First-principles data

Crystal & System & Method & Remark & Result \\
\hline
Ge(110) with a monolayer of H (one on each outermost Ge atom) & etch step (*Ge)(*GeH)2Ge• + BCl3(g) → (*Ge)(*GeH)2GeCl + BCl2(g) (the dangling bond taking Cl from BCl3), periodic slab with a lateral area of 1.36 nm² & rev-vdW-DF2//r2SCAN+rVV10 & r2SCAN+rVV10 missed its lab check on barriers; semilocal DFT tends to lower or remove radicals' barriers; the product is barely a minimum & reverse barrier (from the adsorbed products) -0.01 eV \\
clean (0001)-oriented β-Si3N4 surface & etch step PF3(g) → F (on 1 Si) + PF2 (on 1 N and 1 Si) (PF3 breaking its P-F bond), periodic slab with a lateral area of 1.50 nm² & r2SCAN+rVV10 & not checked against measurements; a barrierless path may exist; the path starts from an adduct; the saddle covers only a later part of the step; the saddle covers only part of the step; the surface is metastable, as it has a lower form & reverse barrier 3.07 eV \\